DFT results

DFT (LDA) predicts that a two-dimensional crystal of SeTe2 (space group P6_3mc, #186) (4-layer) (remark: doubtful) has an ionization potential (IP) of 5.91 eV. DFT-r2SCAN predicts that substitutional Ge on the P site in H2MnO7P2 (space group C2/c, #15) (1-in-8 replacement) (remark: doubtful) has a substitutional energy of 2.71 eV. EAM (force field) predicts that the (110) surface of Ta4WMo (space group P4/mmm) (6.8 Å film) has an E_surf of 2.08 J m-2. DFT-PBEsol predicts that the (0001) facet of Pd2Pt3Zn4 (space group P-3m1, #164) (8.0 Å slab) has an E_surf of 1.73 J m-2.